Calculations on gallium-site tantalum in ZB AsGa (spin-polarized, total moment 1 μB at charge state +1 and 2 μB at charge state 0) with DD-r2SCAN (remark: from an extrapolated curve; such barriers missed their lab check, and real ones can be far lower) yield a classical capture barrier from the configuration-coordinate curves (hole capture at charge 0) of 0.51 eV.
Calculations on gold on a lattice site paired with gallium on a lattice site in diamond cubic Si (space group Fd-3m) (spin-polarized, total moment 1 μB at charge state -1 and 0 μB at charge state -2) with DD-r2SCAN (remark: such barriers missed their lab check, and real ones can be far lower) yield a classical capture barrier from the configuration-coordinate curves (electron capture at charge -1) of 0.02 eV, a Marcus capture barrier (electron capture at charge -1) of 0.02 eV and a Marcus capture barrier (hole capture at charge -2) of 1.82 eV.